First-principles data

crystal; system; functional; remark; energy of mixing from HfSn3Se8 and HfSn3S8 as such sheets [meV/atom]
HfSn3Se6S2; isolated sheet; DFT-PBE; doubtful: it includes the strain energy of another functional's geometry; -1.146